Simulation summary

Mn4N3 (manganese nitride) (I4/mmm, No. 139) was studied in DFT (r2SCAN), where its net magnetic moment equals 0.11 μB per atom.
Ca3N2 (calcium nitride) (C2/m, No. 12) was studied in derived from diffusion Monte Carlo on cohesion (with LDA's fixed nodes) and from the RPA on formation and cohesion (on r2SCAN's orbitals), where its shortfall of the RPA's cohesive energy equals 0.23 eV per atom.
K2S2O6 (P321) was studied in hybrid DFT (HSE06), where its calculated band gap equals 7.01 eV.
CN (P63/mmc, No. 194) was studied in diffusion Monte Carlo on cohesion (with LDA's fixed nodes), where its cohesive energy by diffusion Monte Carlo equals 5.853 eV per atom.
Experiment gives TaB (Cmcm) a work function of 2.89 eV. The (1 3 1) face of CrB-type TaB was studied in DFT (PBEsol), where its work function equals 3.80 eV.
CaLaC (calcium lanthanum carbide) (R3m, No. 160) was studied in DFT (r2SCAN), where its formation energy equals -0.10 eV per atom.
Within hybrid DFT (HSE06), Ba3NiTa2O9 (barium nickel tantalum oxide) (P-3m1, No. 164) (remark: the magnetic order is undecided) is found to have a largest atomic moment of 1.75 μB, a magnetisation of 0.00 T and a lead of parallel spins over the best other order of -1 meV per magnetic atom.
intermetallic Hf6Co8Be15 (Fm-3m, No. 225) was studied in PBEsol+DMFT at 600 K with a fixed double counting, where its magnetic ions' share of the states at the poorer edge of the gap by DMFT, taken as 0 if there is no gap or a wide band sets it equals 0.00 %.